periclase (magnesium monoxide), $\mathrm{Vac_{O}}$-$\mathrm{Ti_{Mg}}$ pair, charge -1, spin 3/2, about C4v symmetry, nucleus: Mg with 5 O at 2.12 to 2.13 Å, 3.92 Å from the atom with the most spin by HSE06 (remark: the isotropic part lacks core polarization) → ²⁵Mg A-tensor eigenvalue closest to zero 5.17 MHz, intermediate-magnitude principal value of the ²⁵Mg hyperfine tensor 5.17 MHz, principal value of A(²⁵Mg) with the greatest magnitude 5.70 MHz
β-Ga2O3 (space group C2/m), Mg on Ga's site next to Zn on Ga's site, charge 0, spin 1, on the Ga site with 4 O at a mean 1.84 Å and the Ga site with 6 O at a mean 2.00 Å, about C1 symmetry, nucleus: Mg with 6 O at 2.01 to 2.13 Å, part of the defect, 2.07 Å from the atom with the most spin by HSE06 (remark: the ground state is unsure; the isotropic part lacks core polarization) → ²⁵Mg A-tensor eigenvalue closest to zero 0.83 MHz, intermediate-magnitude principal value of the ²⁵Mg hyperfine tensor 1.21 MHz, principal value of A(²⁵Mg) with the greatest magnitude 1.27 MHz